According to RPBE//r2SCAN+rVV10, the reaction Zr(OCH3)3* + F* + Si(CH3)3(OCH3)(g) → Zr(OCH3)4* + SiF(CH3)3(g) at a top Zr atom (originally bonded to already come out onto the surface, 6.4 Å from its site, and has 6 F) on fluorinated monoclinic ZrO2(-111), with 18.0 F per nm² (in a rebuilt form of the surface, 1.33 nm² cell) (remark: not checked against measurements; includes a rearrangement of the surface; the surface has many rebuilt forms, and lower ones may exist; the surface is metastable, as it has a lower form) has a reaction energy of the ligand's uptake of -1.37 eV.
According to DFT-r2SCAN, Mo_Rh at the Σ3 (111)[1$\bar{1}$0] STGB in CsCl-type RhAl (Γ = 1/0.61 atoms/nm²) (remark: not checked against measurements; the fracture surfaces are metastable) has a Rice-Wang change in the work of separation per solute atom (negative if embrittling) (solute at its most stable site on either fracture surface) of 0.45 eV, a change in the work of separation per area (solute at its most stable site on either fracture surface) of 0.12 J/m² and a free-surface segregation energy from a substitutional site in bulk RhAl (negative if bound) (solute at its most stable site on either fracture surface) of -0.17 eV.
At the HISS level, a Ge dangling bond (backed by two Ge and one O) with added OH near the interface of HfO2 on Ge(001) (bottom interface Ge(001)/HfO$_{2}$, no. 2, 0.3 Å on the Ge side) (remark: one site in one model; the site was built around H, so may be tight; a lower structure may be missing; the passivant also bonds to other atoms; includes a wider rearrangement of the stack; not checked against measurements) shows a binding energy (positive if bound) relative to a free OH radical (charge 0 before and after) of 4.09 eV, a binding energy (positive if bound) relative to a free OH radical (Fermi level at the VBM of Ge) of 4.09 eV, a binding energy (positive if bound) relative to a free OH radical (Fermi level at mid-gap of Ge) of 3.90 eV and a binding energy (positive if bound) relative to a free OH radical (Fermi level at the CBM of Ge) of 3.43 eV.
According to RPBE//rev-vdW-DF2, the surface step CH$_{3}$C(C)CHCCH$_{3}$* + O* → CH$_{3}$C(C)CHCCH$_{2}$* + OH* on the (0001) face of ruthenium (remark: not checked against measurements) has a reaction energy (each species adsorbed separately) of 0.47 eV.
According to CCSD(T)//ωB97X-D3(BJ), the reaction SnClBr$_{3}$(g) + e⁻ → SnClBr$_{2}$(g) + Br⁻(g) (remark: not checked against measurements) has a thermochemical threshold energy at 0 K of -0.27 eV.
At the DFT-PBEsol level, antisite disorder in Pd2Al3 (space group P-3m1) (long-range order parameter 0.00, where 1 is ordered and 0 random) (remark: the lattice partly rebuilt itself on relaxing; a cell changed shape, which a film might not allow; not fully relaxed) shows a density of 6.24 g/cm³ and a volume change from the perfect crystal with as many sites (uncertain by 0.5 points or more) of -1.1 %.
At the DFT-r2SCAN level, wurtzite AlN co-doped with Li (4.17% of cation sites) and Ta (4.17% of cation sites) (stress-free, Al$_{44}$Li$_{2}$Ta$_{2}$N$_{48}$ SQS supercell, one configuration) (remark: the same calculation in r2SCAN+rVV10 missed its lab check) shows an electromechanical coupling kt² of 8.8 %.
At the a collision-limit estimate on ωB97M-V//PBE0-D3(BJ) level, the gas-phase reaction CF2Cl2 → CF2Cl + Cl (remark: not checked against measurements) shows a log10 of an upper bound on the high-pressure rate constant in s⁻¹ (200 °C) of -20.2, a log10 of an upper bound on the high-pressure rate constant in s⁻¹ (300 °C) of -13.6 and a log10 of an upper bound on the high-pressure rate constant in s⁻¹ (400 °C) of -9.0.
According to r2SCAN+rVV10, MoF$_{6}$ adsorbed on the Mo(110)(2×1)-O surface with O in threefold hollows at 1/2 ML (molecularly adsorbed at 0.89 per nm²) (remark: partly dissociated, with a bond stretched by over 18%; at best metastable, as a reacted form is lower in r2SCAN+rVV10; a bond of the surface opens) has a net Bader charge on the adsorbate of -1.37 e, a work function change on adsorption of 0.90 eV and a magnitude of the adsorbate's Hirshfeld spin moment of 1.76 μB.
At the harmonic transition-state theory on r2SCAN+rVV10//rev-vdW-DF2 level, bond cleavage in SiH$_{4}$* to yield SiH$_{3}$* and H* on Rh(111) with an acetylacetonate adlayer of 1.9 ligands nm⁻² (1.57 nm² cell, acac: acetylacetonate) (remark: the same calculation in rev-vdW-DF2 missed its lab check on clean surfaces' barriers; any barrier to entering the layer is left out; the saddle is mainly another motion than the bond's breaking; the slab's lower magnetic state isn't used) shows a log10 of the reaction probability per collision from the gas (300 °C, if the layer doesn't block it) of 0.0.
According to rev-vdW-DF2//r2SCAN+rVV10, the reaction O-[C4H12NSi]* + Ta(NMe2)5 → O-Ta(NMe2)4* + [C4H12NSi]NMe2 (Ta(NMe2)5 = pentakis(dimethylamido)tantalum) at a full inhibitor layer of bis(dimethylamino)dimethylsilane (bound by SiMe2(NMe2)2 + H* → SiC4H12N* + C2H7N; 2.1 per nm²), less one molecule per cell, on a-SiO$_{2}$ with a surface OH coverage of 4.1 per nm² (in-plane cell area 1.45 nm²) (remark: not checked against measurements; from a constrained structure, not a true saddle; one patch of a glass that a learned potential made; the reference layer relaxed to a lower form; the slab has a lower form) has a transition-state energy (relative to the separated reactants) of 1.13 eV and an activation barrier (from the adsorbed state) of 1.92 eV.
According to DFT (LDA), wurtzite AlN co-doped with Sr (12.5% of cation sites) and Ti (12.5% of cation sites) (single-domain, fully relaxed Al$_{36}$Sr$_{6}$Ti$_{6}$N$_{48}$ supercell, one special quasi-random structure) (remark: not checked against measurements) has an elastic constant C11 of 285 GPa, an elastic constant C12 of 136 GPa, an elastic constant C13 of 113 GPa, an elastic constant C33 of 271 GPa and an elastic constant C44 of 81 GPa.